With r2SCAN, we obtain for Sc2Ba2O5(1 0 -1) (space group C2/c) (ScO-terminated, with O beneath and, on the other side, Ba-terminated, with 2 O beneath) a mean surface energy of 0.80 J/m², a filled surface states above valence top of 0.46 eV and a mean tensile surface stress averaged over directions of -0.3 N/m.
With r2SCAN+rVV10, we obtain for NpHg2RbBr8 (space group P-1) a net magnetic moment of 0.3 μB/atom.